Within transition-state theory on r2SCAN+rVV10, the etch step (*CH2)2(*O)SiF + H2O(g) → (*CH2)2SiF(OH) + *OH (H2O breaking the Si-O back bond; CH2 in place of two of the site's O neighbours) on α-cristobalite SiO2(101) at a single-silanol coverage of 4.9 groups/nm² (in-plane cell area of 1.63 nm²) (remark: this method missed its lab check on barriers) is found to have a log₁₀[r(1 Torr, 250 °C)/s⁻¹] for reaction from the gas phase (r per free site) of -9.6, a log₁₀[r(1 Torr, 600 °C)/s⁻¹] for reaction from the gas phase (r per free site) of -5.0, a log₁₀[k(25 °C)/s⁻¹] for reaction from the adsorbed complex of -18.5, a log₁₀[k(250 °C)/s⁻¹] for reaction from the adsorbed complex of -5.6 and a log₁₀[k(600 °C)/s⁻¹] for reaction from the adsorbed complex of 1.2.
Within HISS, the Bi–Bi complex (Bi_Si–Bi_Si) in diamond cubic Si (space group Fd-3m, #227) (M_tot = 0 μ_B at q = +2, M_tot = 1 μ_B at q = +1) (remark: one charge is never the lowest (negative U); the pair isn't bound at some charges; this method missed its lab check) is found to have a (2+/+) charge transition level above the VBM of 1.08 eV and a (2+/+) charge transition level below the CBM of 0.34 eV.
Within DD-r2SCAN, the vacancy–Mg complex (Vac_O–Mg_Hf) in m-HfO2 (at the O site with 3 Hf neighbors (average distance 2.08 Å), spin moment 1 μB in the -1 charge state and 0 μB in the -2 charge state, with the -2 charge state in a metastable structure) (remark: such barriers missed their lab check, and real ones can be far lower) is found to have a classical thermal barrier for electron capture from the 1D configuration-coordinate model, starting charge state -1 of 0.00 eV and an electron capture barrier from Marcus theory (initial charge state -1) of 0.00 eV.
the reaction MoO2F2* → MoO2F* + F* on Mo(110) precovered with 10.7 NH per nm² (1.12 nm² cell) was studied in r2SCAN+rVV10//rev-vdW-DF2 (remark: the same calculation in rev-vdW-DF2 missed its lab check on clean surfaces' barriers; the barrier may be too high, as the path starts above the reactants' lowest state; the layer rearranges into a higher form than its reference, and a lower one may exist), where its transition-state energy referenced to the vapor-phase reactant equals -2.22 eV and its transition-state destabilisation relative to the clean surface, both energies referenced to the gas (positive = less stable) equals 1.89 eV.
Within r²SCAN, migration of the Fe interstitial in orthorhombic IrSi (space group Pnma, #62) (lattice parameters b < a < c) is found to have a Bader charge on Fe in the most stable configuration of -0.20 e, a magnetic moment of the iron atom in the minimum-energy configuration of 1.79 Bohr magnetons, a ground-state relaxation volume of 12.2 Å³, a closest Fe-Si contact in the lowest-energy structure of 2.19 angstrom and a closest Fe-Ir contact in the lowest-energy structure of 2.50 angstrom.
Within RPBE//r2SCAN+rVV10, the etch step *Al + *OH + HF(g) → *Al-F + H2O(g) (HF turning OH into H2O; once the site has reacted with 1 HF) on pristine α-Al2O3(1-102) (in-plane cell area of 1.22 nm²) (remark: not checked against measurements) is found to have a binding energy of the reactant to the surface (negative if bound) of -0.84 eV, a ΣE(isolated products) − ΣE(isolated reactants) of 1.02 eV and a ΔE_rxn from isolated reactants to adsorbed products (before desorption) of -0.31 eV.
Within HSE06 at r2SCAN's lattice, Si on N's site next to Ti on Si's site in beta-Si3N4 (space group P63/m) (charge +2, Cs symmetry, local vibrational mode: the highest of 2, mainly a stretch of N-Si) (remark: the ground state's spin is unsure; may lie within the host's longitudinal optical band) is found to have a ν_harm of 1143 cm-1.
The band of the antisymmetric C-H stretch of CH2 bonded to C and Zn (mixed with the antisymmetric C-H stretch of CH3 bonded to C; one mode per cell) at the reacting site after the step ZnEt2 → ZnEt* + Et* on adsorbate-free Ru(0001) (simulation cell of 1.0 nm²) was studied in rev-vdW-DF2 (remark: the product may have lower forms), where its average bond length for the stretching mode equals 1.104 angstrom.
the reaction Rh(C2H4)2(Cp)* → Rh(C2H4)(Cp)* + C2H4* on Rh(111) precovered with 12.7 H per nm² (A = 1.57 nm²) was studied in harmonic transition-state theory on RPBE//rev-vdW-DF2 (remark: only an estimate, as no saddle converged; may be too fast, as any rise to the separated fragments isn't counted; the reactant is unbound in this method, so this means little), where its 200 °C forward rate constant, log10(k/s⁻¹) equals 4.9, its 300 °C forward rate constant, log10(k/s⁻¹) equals 6.7 and its 400 °C forward rate constant, log10(k/s⁻¹) equals 7.9.